Task: estimate the MACE-MPA-0 (machine-learned potential) result for scandium bismuth gallium oxide (ScBi2GaO6) (No. 146) (-1.5% uniaxial strain along [0001]).
Answer: atomic volume 13.3 Å³ per atom

Q: What does DFT-PBEsol give for Pb3F5I (No. 36) (at 4.5 GPa)?
A: The atomic volume is 18.1 Å³ per atom.

Q: What does PET-OMAD-S (machine-learned potential) give for BaCaAl8 (C2/m) (remark: doubtful)?
A: The atomic volume is 21.9 Å³ per atom.

Q: What does MACE-MPA-0 (machine-learned potential) give for beryllium zinc sulfide (BeZnS2) (No. 156)?
A: The atomic volume is 17.3 Å³ per atom.